compound & case & method & remark & A$_{dip}$(⁴⁷Ti) (A∥ = A$_{iso}$ + 2A_dip) [MHz] \\
\hline
AlN & Ti-Zr pair (Ti$_\text{Al}$–Zr$_\text{Al}$), charge 0, spin 1, about Cs symmetry, nucleus: Ti with 4 N at 1.99 to 2.10 Å, part of the defect and with the most spin & HSE06 & transition-metal guests' couplings missed their lab check; the ground state is unsure; the orbital term is left out, and may be large & -4.25 \\